DFT results

[MACE-MPA-0 (machine-learned potential)] (0 1 0) NbPtGe surface in P2_1/m, No. 11, 5.8 Å film: surface energy = 1.70 J/m2
[HSE] (0 1 0) Hf6C5O surface in C2/m, No. 12, 14.6 Å film (remark: doubtful: it includes the strain energy of another functional's geometry): surface energy = 4.48 J/m2
[r2SCAN+SOC] (1 1 0) orthorhombic PdGe surface, 6.1 Å film (remark: doubtful: it includes the strain energy of another functional's geometry): surface energy = 1.27 J/m2
[HSE] (1 0 0) CsAg3Se2 surface in C2/m, No. 12, 7.6 Å film: surface energy = 0.34 J/m2
[GGA-PBEsol] (11-20) GeHfO3 surface in R3m, No. 160, 11.5 Å film: surface energy = 0.82 J/m2
[r²SCAN] (0 0 1) IrPd8 surface in I4/mmm, No. 139, 5.8 Å film: surface energy = 1.83 J/m2
[r²SCAN] (1 1 0) Hf2VZn surface in P4/mmm, No. 123, 11.6 Å film: surface energy = 2.03 J/m2
[r²SCAN] (1 1 1) Rb2MnI6 surface in Fm-3m, No. 225, 19.2 Å film: surface energy = 0.08 J/m2
[r2SCAN+SOC] LaZrPd2Sb2 in P-3m1, (11-20) surface, 9.1 Å film: surface energy = 1.11 J/m2
[HSE] (1 0 0) AgIn2SbTe2 surface in Cmc2_1, No. 36, 13.7 Å film: surface energy = 0.19 J/m2
[r²SCAN] Cr2HfVN4 in R3m, (11-20) surface, 7.6 Å film (remark: doubtful): surface energy = 2.32 J/m2
[GAM] (10-10) CaSb surface in P6_3/mmc, No. 194, 12.3 Å film (remark: doubtful: the k-mesh, or the interpolation on it, may be too coarse): surface energy = 0.38 J/m2
[HSE] (1 1 0) MgAg2Zn surface in Fm-3m, No. 225, 11.3 Å film (remark: doubtful: it includes the strain energy of another functional's geometry): surface energy = 0.91 J/m2
[GGA-PBEsol] (1 1 0) B2 CsH surface, 15.8 Å film: surface energy = 0.19 J/m2
[HSE] (1 0 0) SrNi2P2 surface in I4/mmm, No. 139, 11.7 Å film (remark: doubtful: it includes the strain energy of another functional's geometry): surface energy = 0.99 J/m2
[BEEF-vdW] (11-20) HfZrB4 surface in P6/mmm, No. 191, 9.4 Å film (remark: doubtful: it includes the strain energy of another functional's geometry): surface energy = 3.72 J/m2
[PET-OMAD-S (machine-learned potential)] (0 0 1) ZrNbSb surface in I4/mmm, No. 139, 14.9 Å film: surface energy = 0.92 J/m2
[r²SCAN] (10-10) Y6RuSb2 surface in P-62m, No. 189, 21.1 Å film: surface energy = 0.84 J/m2
[r2SCAN+D3(BJ)-ATM] (1 0 0) Y2InSn2 surface in P4/mbm, No. 127, 15.4 Å film: surface energy = 0.92 J/m2
[MEAM (force field)] MnFe4Ni5 in P4/m, (110) surface, 11.7 Å film: surface energy = 2.20 J/m2
[vdW-DF] (11-20) Zn5Se3Te2 surface in R3m, No. 160, 4.1 Å film (remark: doubtful: it includes the strain energy of another functional's geometry): surface energy = 0.31 J/m2
[GGA-PBEsol] (1 0 0) Nb3Al2 surface in P4/mbm, No. 127, 10.4 Å film: surface energy = 2.62 J/m2
[SevenNet-l3i5 (machine-learned potential)] (11-20) V2CS surface in R-3m, No. 166, 4.6 Å film: surface energy = 1.78 J/m2
[DFT-LDA] (1 1 0) RuAsSe surface in P2_1/c, No. 14, 8.2 Å film (remark: doubtful: it includes the strain energy of another functional's geometry): surface energy = 1.59 J/m2